Computed values

formula  space group  case  method  result
Ge8Li6Mo3Nb4Ru8Zr  R3m, No. 160  temperature: 300  Boltzmann equation in PET-MAD, on a structure that the potential relaxed and DFT didn't  average κL at 300 K (MLIP, BTE) 7.86 W m-1 K-1; mean lattice contribution to the thermal conductivity at 300 K with all elements monoisotopic (Boltzmann equation, machine-learnt potential) 8.49 W m-1 K-1; mode-averaged relative phonon linewidth ⟨Γ/ω⟩ (MLFF + BTE, 300 K) 0.53 %; ratio of coherences' conductivity κC to total lattice thermal conductivity at 300 K (Boltzmann equation, machine-learned force field) 6.11 %; MLIP-BTE ratio of four-phonon to total scattering for heat-conducting modes at T = 300 K 4.9 %; thermal-conductivity-weighted median phonon mean free path at 300 K from the BTE with a machine-learning interatomic potential 32.9 nm
Be2CoCuO4  R3m, No. 160  -  r2SCAN+U  four-phonon contribution to the total scattering rate of heat-carrying phonons at 300 K (BTE, r2SCAN+U) 8.6 %
Fe8GeTe7  P4mm  -  DFT-r2SCAN  largest site-resolved magnetic moment 3.06 μ_B; μ_0M_s 0.00 T; Fermi-level spin polarization magnitude 0.00 %; FM stabilisation energy against the most favourable competing order -135 meV per magnetic atom
Al4Be2Mn  Cmcm, No. 63  -  DFT-r2SCAN  maximum phonon frequency ω_max at the Gamma point (no NAC) 498 cm-1; lowest optic-mode frequency ω_opt,min 48 cm-1; rms vibrational wavenumber 305 cm-1